DFT results

Q: What does r²SCAN give for a (11-21)-oriented surface of LaCuIn (P-62m) (top layer 2 Cu, then 2 La)?
A: The E_vac − EF is 3.07 eV.

Q: What does HSE06 give for Zn on the Al site in zinc aluminate spinel (Fd-3m) (remark: further charges may be stable)?
A: The E(1+/0) - E_VBM is 0.38 eV, the E_CBM - E(1+/0) is 5.61 eV, the E(0/1-) - E_VBM is 1.06 eV and the E_CBM - E(0/1-) is 4.92 eV.

Q: What does r²SCAN give for the (101) surface of Sc5ZrNi4 (P4/mmm) (ending in Ni over Sc and Ni)?
A: The average surface stress (fxx + fyy)/2 (positive in tension) is 0.5 N/m.

Task: estimate the HSE06 result for Sr2GaO3Br (P4/nmm).
Answer: calculated band gap of the monolayer 4.16 eV

Q: What does HSE06 give for P on the Al site in GaAl3P4 (P-43m)?
A: The ZPL position for hole capture by a center of charge +1 is 1.36 eV, the E_rel (h⁺ capture at q = +1) is 0.27 eV, the average phonon energy for hole capture in charge state +1 is 41 meV, the lower-bound estimate of the Huang–Rhys parameter S for hole trapping in charge state +1 is 6.7, the classical activation barrier to radiationless hole capture at a centre of charge +1 is 1.06 eV and the emission maximum assuming radiative hole capture by a center of charge +1 is 1.08 eV.

Task: estimate the r²SCAN with HSE06 band edges result for a missing Rh atom in 3R-CuRhO2 (remark: further charges may be stable).
Answer: no. of unpaired electrons for defect charge +1 0.00, no. of unpaired electrons for defect charge 0 3, no. of unpaired electrons for defect charge -1 2, no. of unpaired electrons for defect charge -2 1 and no. of unpaired electrons for defect charge -3 0.00

Q: What does r²SCAN give for a (0001)-oriented surface of HfZrAu2Ga2 (P-6m2) (top layer a half layer of Zr, then Ga)?
A: The Δz of surface Zr (positive away from the slab center) is -0.46 Å.

Q: What does r²SCAN give for a (110)-oriented surface of rock-salt niobium carbide (top layer a half layer of NbC, then NbC)?
A: The E_vac − EF is 3.65 eV.
Experiment gives NbC (Fm-3m) a work function of 4.02 eV (298 K).

Q: What does r²SCAN give for interstitial Ge (Ge_i) diffusion in α-quartz silica (P3_221) (q=0) (remark: r2SCAN's barrier changed by +0.38 eV from the smaller supercell to the larger, so it may not be converged in the cell's size; The lowest form's or the saddle's largest moves, in the smaller cell and then in HSE06, add up to over 0.8 Å, so HSE06's value is less sure)?
A: The ΔEm ([0 0 1] direction) is 1.06 eV and the activation barrier for 3D migration (upper bound) is 1.29 eV.

Q: What does HSE06 give for the Sc self-interstitial in scandium oxysulfide (Sc2O2S) (P6_3/mmc)?
A: The E(3+/2+) - E_VBM is 2.16 eV, the E_CBM - E(3+/2+) is 1.03 eV, the E(2+/1+) - E_VBM is 2.19 eV, the E_CBM - E(2+/1+) is 1.00 eV, the E(1+/0) - E_VBM is 2.99 eV and the E_CBM - E(1+/0) is 0.19 eV.

Task: estimate the DD-RSH-CAM result for N on O's site in YCuW2O8 (P-1) (site 2i at 0.46 0.3 0.52) (remark: further charges may be stable).
Answer: E(0/1-) - E_VBM 2.43 eV and E_CBM - E(0/1-) 1.04 eV

Task: estimate the r²SCAN with HSE06 band edges result for a P atom occupying a Si lattice site in zircon-type ZrSiO4.
Answer: ZPL position for hole capture by a center of charge 0 5.46 eV, E_rel (h⁺ capture at q = 0) 0.76 eV, average phonon energy for hole capture in charge state 0 94 meV, lower-bound estimate of the Huang–Rhys parameter S for hole trapping in charge state 0 8.0, classical activation barrier to radiationless hole capture at a centre of charge 0 7.27 eV and emission maximum assuming radiative hole capture by a center of charge 0 4.70 eV